ordered K0.5Na0.5CdSb(11-20) slab [P-3m1, No. 164], 9.6 Å film by PBEsol+D3 → ionization potential 3.82 eV
NbTl2CsTe4(001) slab [I-42m, No. 121], 9.0 Å film by HLE16 → ionization potential 6.31 eV
SnCdPb3S5(11-20) slab [R3m, No. 160], 4.1 Å film by r²SCAN → ionization potential 5.11 eV
AlB2N3, N-site O (ON) in a sheet, 16.7% O by HISS (remark: doubtful) → ionization potential 4.61 eV
HfZrSSe3 [Cm], sheet, 1 layer by mBEEF → ionization potential 6.29 eV
ordered CdS0.5Se0.5(110) slab [I4_1/amd, No. 141], 3.9 Å film by r2SCAN+SOC → ionization potential 5.53 eV
InTlSe, slab model of the (100) surface, about 11 Å thick (on the ordered crystal's own axes), with Ag for the outermost Tl by PBEsol → ionization potential 4.18 eV
InAl2P2Sb [P3m1], (11-20) surface, 4.1 Å film by r²SCAN → ionization potential 5.76 eV
MgBa2F6(10-10) slab [P-3m1, No. 164], 19.9 Å film by optB88-vdW → ionization potential 5.99 eV
CsC2N5(001) slab [C2/c, No. 15], 9.0 Å film by PBEsol → ionization potential 6.53 eV
GaCs3F6(11-20) slab [R-3, No. 148], 6.7 Å film by HSE06 → ionization potential 7.87 eV
CdSnGe2O6 [C2/c], (001) surface, 10.5 Å film by HSE12s → ionization potential 6.24 eV
Tl2SeBr6(101) slab [I4/m, No. 87], 17.7 Å film by GAM → ionization potential 6.42 eV
CdScCsCl6(11-20) slab [P312, No. 149], 13.3 Å film by LDA → ionization potential 7.33 eV
ordered Sn0.25Ge0.75(11-20) slab [R3m, No. 160], 4.2 Å film, hydrogen-capped by PBEsol → ionization potential 4.90 eV
cotunnite-type MnF2(010) slab [Pnma, No. 62], 10.5 Å film by HSE06 (remark: not the ground state) → ionization potential 7.35 eV
epsilon-InSe, 2D slab, 3 layers by optB88-vdW → ionization potential 5.74 eV
Pb5S3Se2 [I4/mmm], (110) surface, 9.0 Å film by rev-vdW-DF2 → ionization potential 4.54 eV
CuAcF6(11-20) slab [R-3m, No. 166], 7.1 Å film by r²SCAN → ionization potential 9.39 eV
Ca2CdAsBi(100) slab [Cmc2_1, No. 36], 8.9 Å film by vdW-DF3-opt1 → ionization potential 3.88 eV
V2TiBaO8(10-10) slab [P-3m1, No. 164], 4.8 Å film by PBEsol → ionization potential 4.20 eV
WZnCd2O6(010) slab [P2_1/c, No. 14], 8.2 Å film by HSE06 → ionization potential 7.00 eV
ScSe2, neutral Se vacancy defect (VSe) (4-fold site) in a sheet, 36-atom cell by PBEsol → ionization potential 5.87 eV
Al2Se3(110) slab [Imm2, No. 44], 14.5 Å film by TASK → ionization potential 6.70 eV
ordered Si0.5Ge0.5(100) slab [C2, No. 5], 3.5 Å film, hydrogen-capped by PBEsol → ionization potential 5.94 eV
ordered Mg0.5Cd0.25Hg0.25Te(11-20) slab [P3m1, No. 156], 9.2 Å film by HISS → ionization potential 6.16 eV
Ga2NP(110) slab [Pmc2_1, No. 26], 6.1 Å film by HISS → ionization potential 6.33 eV
ScPb2BiO6 [P21/c], (010) surface, 5.8 Å film by PBEsol → ionization potential 5.29 eV
Tl5F3Br2(010) slab [C2/m, No. 12], 6.4 Å film by PBEsol → ionization potential 5.34 eV
AlIrBaO6(11-20) slab [P312, No. 149], 10.1 Å film by PBEsol → ionization potential 5.60 eV
In2GeTe6(100) slab [C2/c, No. 15], 12.4 Å film by HSE06 → ionization potential 5.07 eV
GaIn2BiS6(010) slab [P2_1/m, No. 11], 5.7 Å film by HISS+SOC → ionization potential 7.02 eV